Task: estimate the r2SCAN+rVV10 result for a free-standing (0001) film of 12 cation layers cut from α (corundum, R-3c) Al2O3 (indexed on a 4.8 × 4.8 × 13.0 Å cell, bare) (remark: not checked against measurements).
Answer: average surface M–O_3c bond length 1.79 angstrom and average Bader charge of surface O_3c -1.65 e